Computed values

Crystal  Symmetry  System  Theory  Remark  Result
KNO$_{3}$ phase II  -  temperature: 300, bands: hse06, carriers: holes, doping: 19  strained cells' levels (r²SCAN, without spin-orbit coupling)  -  hole deformation potential 0.9 eV
intermetallic CaScTl  P6$_{3}$/mmc  -  r²SCAN  -  shear modulus 36 GPa; tensile modulus 86 GPa
tantalum gallium silicide Ta$_{4}$GaSi  P4/mcc  -  r²SCAN  -  calculated electronic band gap 0.00 eV
K2CN2  C2/m  (010) surface  r²SCAN+rVV10  -  E$_{vac}$ − E$_{VBM}$ 3.83 eV
intermetallic K$_{2}$Mg$_{5}$In$_{3}$  I4/mmm  -  r²SCAN  -  shear modulus 13 GPa; tensile modulus 33 GPa
Sc6N5  C2/m  (10-1) surface  r²SCAN  -  work function 2.50 eV
Ti$_{3}$GeO$_{8}$  C222  -  HSE06  without LO-TO splitting  highest optical phonon frequency at Γ 844 cm⁻¹
gallium selenide Ga$_{3}$Se$_{4}$  P$\bar{4}$3m  -  r²SCAN+rVV10  -  volume 25.3 Å³/atom
ZnSnF6  R-3  -  HSE06  -  phonon thermal conductivity along a at 300 K from the BTE with HSE06 force constants 2.86 W/(m·K); κ$_{ph}$,b (300 K, HSE06 BTE) 2.86 W/(m·K); BTE-predicted c-direction phonon thermal conductivity κ$_{ph}$ at 300 K in HSE06 3.77 W/(m·K); thermal-conductivity-weighted median phonon mean free path at 300 K from HSE06 BTE calculations 8.9 nm; mean lattice contribution to the thermal conductivity at 300 K with all elements monoisotopic (Boltzmann equation, HSE06) 3.17 W/(m·K); 4ph share of the total scattering rate of heat-carrying phonons at 300 K (HSE06 phonon BTE) 18.4 %
GaInP$_{2}$S$_{8}$  P222  -  HSE06+D3  -  frequency of the highest optical mode at Γ calculated with the HSE06 hybrid functional, neglecting LO–TO splitting 586 cm⁻¹; HSE06 Raman efficiency of the most intense line between 150 and 450 cm⁻¹ 385.0 10⁻⁹ per cm and steradian; integrated intensity of the strongest Raman peak between 150 and 450 cm⁻¹ relative to the whole spectrum (HSE06) 23 %; total Raman dS/dΩ (HSE06, non-LO modes, 150–450 cm⁻¹) 1419.2 10⁻⁹ per cm and steradian
tantalum boride Ta$_{8}$B$_{11}$  Imm2  -  r²SCAN  -  ρ$_{calc}$ 13.22 g/cc; energy above the convex hull of competing phases 18 meV/atom; cohesive energy 7.69 eV/atom; DOS at the Fermi level 0.23 per eV per atom
Ba3SeO6  R-3  -  HSEsol  without LO-TO splitting  highest optical phonon frequency at Γ 745 cm⁻¹